Formula, System, Functional, Remark, ΔG° at 25 °C [kJ mol⁻¹]
"aqueous conversion of [Cu(C4H3O6)(H2O)3]⁻ (square pyramidal, doublet, ligand bound by 1 alcohol O and 1 carboxyl O, protonated at alcohol O) to [Cu(C4H4O6)(OH)(H2O)]⁻ (square pyramidal, doublet, ligand bound by 1 alcohol OH and 2 carboxyl O, protonated at alcohol O and coordinated alcohol O)", "balanced by liquid water; ligand, in any protonation state: L-tartrate", ωB97M-V/SMD//B3LYP-D4 with no outer waters, not checked against measurements, -3.3